First-principles data

Y5ZrSb6 (C2/m) by DFT-HSE06 => electronic DOS in a window of about ±0.4 eV centered on the Fermi energy 0.216 states/eV per atom
Ba2Ca7 (P-31m, No. 162), point defect Hf_Ca (next to 6 Ba and 6 Ca), 14.3% Hf by DFT-r2SCAN => electronic DOS in a window of about ±0.4 eV centered on the Fermi energy 1.474 states/eV per atom
La4PoTe3 (Pm-3m) by r²SCAN+SOC => electronic DOS in a window of about ±0.4 eV centered on the Fermi energy 0.703 states/eV per atom
Mg4PbP2As2 (P4/mmm, No. 123) by r²SCAN+rVV10 => electronic DOS in a window of about ±0.4 eV centered on the Fermi energy 0.482 states/eV per atom
Ni4Cu3In3 (P-3m1), Au substituting for Cu (6-fold site), 1 in 9 by SCAN => electronic DOS in a window of about ±0.4 eV centered on the Fermi energy 0.557 states/eV per atom
6H-BaFeO3 (P63/mmc, No. 194) by DFT-HSE06 (remark: doubtful: the run may have ended in a false, metastable or unconverged electronic or spin state) => electronic DOS in a window of about ±0.4 eV centered on the Fermi energy 0.144 states/eV per atom, spin polarisation near the Fermi level 99.96 %, max. atomic spin moment ms 4.003 μB
Mg7InSn2 (I4/mmm, No. 139), point defect Bi_Sn, 10% Bi by MS-PBEl => electronic DOS in a window of about ±0.4 eV centered on the Fermi energy 0.277 states/eV per atom
WRh3 (P63/mmc, No. 194), point defect Sr_W, 1 in 6 by DFT-r2SCAN => electronic DOS in a window of about ±0.4 eV centered on the Fermi energy 0.694 states/eV per atom